| formula | case | method | remark | ¹⁷O NMR quadrupolar coupling parameter C_Q [MHz] | asymmetry ηQ of the quadrupole coupling tensor |
|---|---|---|---|---|---|
| low-density non-crystalline InGaZnO4 (mass density 5.53 g/cm³) | O atom (bonded to 1 In, 1 Ga and 2 Zn; 3.75 Å from the defect) at interstitial H (charge +1; as a hydroxyl; nearest metals Zn at 2.3 Å, Ga at 2.5 Å, In at 2.6 Å, Zn at 2.8 Å and In at 2.9 Å) | r²SCAN | such values missed their lab check; a learned potential made the glass | 2.99 | 0.42 |